Computed values

The adsorbed product of the step BH3 → BH2* + H* on clean (100) surface of TiN (at a coverage of 0.86/nm²) was studied in r²SCAN on r²SCAN+rVV10 geometries (remark: the product may have lower forms), where its work function with the adsorbate equals 3.52 eV.